First-principles data

At the r2SCAN+U level, TlAg2UCl8 [P-1] shows a nearest neighbours (Ag–Cl) of 2.49 Å, a nearest neighbours (U–Cl) of 2.52 Å and a nearest neighbours (Tl–Cl) of 3.11 Å.
According to r2SCAN meta-GGA, EuPd3B [Pm-3m] has a nearest neighbours (Pd–B) of 2.17 Å and a nearest neighbours (Eu–Pd) of 3.07 Å.
At the r2SCAN meta-GGA level, Sr$_2$PdPt$_3$ [R-3m, No. 166] shows a nearest neighbours (Pt–Pt) of 2.76 Å, a nearest neighbours (Pd–Pt) of 2.78 Å and a nearest neighbours (Sr–Pd) of 3.24 Å.
At the r2SCAN meta-GGA level, CaMgAgZn$_2$ [Imm2, No. 44] shows a nearest neighbours (Ag–Zn) of 2.57 Å, a nearest neighbours (Zn–Zn) of 2.64 Å, a nearest neighbours (Mg–Zn) of 2.69 Å and a nearest neighbours (Ca–Zn) of 3.19 Å.
At the r2SCAN meta-GGA level, monoclinic praseodymium aluminum borate shows a nearest neighbours (B–O) of 1.36 Å, a nearest neighbours (Al–O) of 1.84 Å and a nearest neighbours (Pr–O) of 2.39 Å.
According to r2SCAN+rVV10, RbReCl6 [C2/c] has a nearest neighbours (Re–Cl) of 2.31 Å and a nearest neighbours (Rb–Cl) of 3.42 Å.
At the r2SCAN meta-GGA level, Ag$_6$Au$_2$Al [C2/m, No. 12] shows a nearest neighbours (Au–Al) of 2.60 Å, a nearest neighbours (Ag–Ag) of 2.76 Å and a nearest neighbours (Ag–Al) of 2.78 Å.
At the r2SCAN+rVV10 level, KCeCoSe$_3$ [Cmcm, No. 63] shows a nearest neighbours (Co–Se) of 2.40 Å, a nearest neighbours (Ce–Se) of 2.91 Å and a nearest neighbours (K–Se) of 3.28 Å.
At the r2SCAN+rVV10 level, CuZnCr$_4$Te$_8$ [F-43m, No. 216] shows a nearest neighbours (Cu–Te) of 2.56 Å, a nearest neighbours (Zn–Te) of 2.61 Å and a nearest neighbours (Cr–Te) of 2.72 Å.
At the r2SCAN+U level, ZnCr2(PO4)2 [C2/c] shows a nearest neighbours (P–O) of 1.50 Å, a nearest neighbours (Zn–O) of 1.87 Å and a nearest neighbours (Cr–O) of 1.97 Å.
At the r2SCAN meta-GGA level, Sc$_2$Se [Cmcm, No. 63] shows a nearest neighbours (Sc–Se) of 2.67 Å.
According to r2SCAN+U, Cs$_2$NiPuO$_6$ [P-3m1, No. 164] has a nearest neighbours (Pu–O) of 1.97 Å, a nearest neighbours (Ni–O) of 2.06 Å and a nearest neighbours (Cs–O) of 3.24 Å.
At the r2SCAN+rVV10 level, Tl$_2$PuSe$_3$ [P2$_1$/m, No. 11] shows a nearest neighbours (Pu–Se) of 2.74 Å and a nearest neighbours (Tl–Se) of 3.12 Å.
According to r2SCAN meta-GGA, Ca$_3$Au$_2$In$_4$ [C2/m, No. 12] has a nearest neighbours (Au–In) of 2.78 Å, a nearest neighbours (Ca–Au) of 3.16 Å and a nearest neighbours (Ca–In) of 3.21 Å.
According to r2SCAN meta-GGA, Gd$_2$CoGa$_8$ [P4/mmm, No. 123] has a nearest neighbours (Co–Ga) of 2.46 Å, a nearest neighbours (Ga–Ga) of 2.54 Å and a nearest neighbours (Gd–Ga) of 2.98 Å.
According to r2SCAN meta-GGA, Ti$_3$Cu$_2$ [I4/mmm, No. 139] has a nearest neighbours (Cu–Cu) of 2.53 Å, a nearest neighbours (Ti–Cu) of 2.62 Å and a nearest neighbours (Ti–Ti) of 2.82 Å.
According to r2SCAN meta-GGA, Ag$_3$Bi$_3$TiS$_8$ [R-3m, No. 166] has a nearest neighbours (Ti–S) of 2.49 Å, a nearest neighbours (Ag–S) of 2.73 Å and a nearest neighbours (Bi–S) of 2.81 Å.
According to r2SCAN meta-GGA, Sc5Co4Ru [P4/mmm] has a nearest neighbours (Sc–Co) of 2.70 Å and a nearest neighbours (Sc–Ru) of 2.74 Å.
According to r2SCAN meta-GGA, Hf$_3$Fe$_2$Zn [P4/mmm, No. 123] has a nearest neighbours (Hf–Fe) of 2.70 Å and a nearest neighbours (Hf–Zn) of 2.85 Å.
According to r2SCAN+rVV10, CrPo2 [Pnnm] has a nearest neighbours (Cr–Po) of 2.84 Å.
According to r2SCAN+U+rVV10, Cs$_2$LiVI$_6$ [C2/m, No. 12] has a nearest neighbours (V–I) of 2.79 Å, a nearest neighbours (Li–I) of 2.91 Å and a nearest neighbours (Cs–I) of 4.02 Å.
At the r2SCAN meta-GGA level, LaIrIn$_4$ [Pmma, No. 51] shows a nearest neighbours (Ir–In) of 2.62 Å and a nearest neighbours (La–Ir) of 3.04 Å.
At the r2SCAN meta-GGA level, V2Te3 [P-1] shows a nearest neighbours (V–Te) of 2.67 Å.
At the r2SCAN meta-GGA level, Ti$_2$Co$_2$Ir$_2$ZnIn [P-4m2, No. 115] shows a nearest neighbours (Co–Zn) of 2.60 Å, a nearest neighbours (Ti–Co) of 2.60 Å, a nearest neighbours (Ti–Ir) of 2.61 Å and a nearest neighbours (Ir–In) of 2.68 Å.